Calculated properties

crystal, system, functional, remark, s-orbital spin population in the atom's PAW sphere [electrons], p-orbital spin population in the atom's PAW sphere [electrons], l = 2 spin population in the atom's PAW augmentation sphere [electrons]
amorphous phase of InGaZnO4 (270 K/ps quench), "Ga atom (neighbours O at 1.84, 1.86, 1.87 and 1.97 Å; nearest metal Zn at 2.90 Å; 1.86 Å from the defect) at an O vacancy (charge +1; the missing O was bonded to 2 In, 1 Ga and 1 Zn; nearest metals Ga at 1.9 Å, Zn at 2.0 Å, In at 2.2 Å, In at 2.3 Å and In at 3.7 Å)", LAK on r²SCAN geometries, a learned potential made the glass; it may ionize in a larger cell; this form is never the stable one in HSE06, 0.011, 0.009, 0.005